DFT-LDA predicts that C2Ca(001) (Cmcm) (11.9 Å film) has a density of states within about 0.2 eV of the Fermi level of 0.276 states/eV per atom.
DFT-LDA predicts that CrHfN3Ti(110) (I4mm) (6.5 Å film) has a density of states within about 0.2 eV of the Fermi level of 0.284 states/eV per atom, a spin polarisation near the Fermi level of 1.55 % and a largest spin moment on one atom of 2.705 μB.